DFT results

formula & space group & theory & result \\
\hline
AuSb₃ & R-3m, No. 166 & r2SCAN+rVV10 & imaginary dielectric function ε2 (interband only) at 0.5 eV 150; imaginary dielectric function ε2 (interband only) at 0.75 eV 71; imaginary dielectric function ε2 (interband only) at 1 eV 55; imaginary dielectric function ε2 (interband only) at 1.25 eV 49; imaginary dielectric function ε2 (interband only) at 1.5 eV 42; imaginary dielectric function ε2 (interband only) at 2 eV 17 \\
Y₂MgSn₂ & P4/mbm, No. 127 & r2SCAN meta-GGA & imaginary dielectric function ε2 (interband only) at 0.5 eV 26; imaginary dielectric function ε2 (interband only) at 0.75 eV 25; imaginary dielectric function ε2 (interband only) at 1 eV 18; imaginary dielectric function ε2 (interband only) at 1.25 eV 15; imaginary dielectric function ε2 (interband only) at 1.5 eV 15; imaginary dielectric function ε2 (interband only) at 2 eV 22 \\
LaCu2Zn4 & I4/mmm & r2SCAN meta-GGA & imaginary dielectric function ε2 (interband only) at 0.5 eV 40; imaginary dielectric function ε2 (interband only) at 0.75 eV 35; imaginary dielectric function ε2 (interband only) at 1 eV 22; imaginary dielectric function ε2 (interband only) at 1.25 eV 39; imaginary dielectric function ε2 (interband only) at 1.5 eV 36; imaginary dielectric function ε2 (interband only) at 2 eV 23 \\
Ba2LuO4 & I4/mmm & r2SCAN meta-GGA & imaginary dielectric function ε2 (interband only) at 3 eV 0.05; imaginary dielectric function ε2 (interband only) at 5 eV 0.18 \\
Ti₂TaNbC₄ & P2/m, No. 10 & r2SCAN meta-GGA & imaginary dielectric function ε2 (interband only) at 3 eV 15; imaginary dielectric function ε2 (interband only) at 5 eV 11 \\
Mg₅CuZn & P4/mmm, No. 123 & r2SCAN meta-GGA & imaginary dielectric function ε2 (interband only) at 0.5 eV 91; imaginary dielectric function ε2 (interband only) at 0.75 eV 30; imaginary dielectric function ε2 (interband only) at 1 eV 17; imaginary dielectric function ε2 (interband only) at 1.25 eV 22; imaginary dielectric function ε2 (interband only) at 1.5 eV 30; imaginary dielectric function ε2 (interband only) at 2 eV 24 \\
YScAuIn & F-43m, No. 216 & r2SCAN meta-GGA & imaginary dielectric function ε2 (interband only) at 3 eV 14; imaginary dielectric function ε2 (interband only) at 5 eV 9.4 \\
Li2CdGe & Fm-3m & r2SCAN meta-GGA & imaginary dielectric function ε2 (interband only) at 3 eV 10; imaginary dielectric function ε2 (interband only) at 5 eV 4.4 \\